Crystal, System, Functional, Remark, Oxygen-17 quadrupolar coupling C_Q [MHz], η (EFG)
amorphous-phase InGaZnO4, "O atom (bonded to 1 In, 1 Ga and 1 Zn; 3.20 Å from the defect) at interstitial H (charge -1; as H on metal; nearest metals Zn at 1.7 Å, In at 1.9 Å, Zn at 2.6 Å, Zn at 3.4 Å and Ga at 3.4 Å)", r2SCAN, such values missed their lab check; a learned potential made the glass; usually not the lowest form at this charge, 5.94, 0.47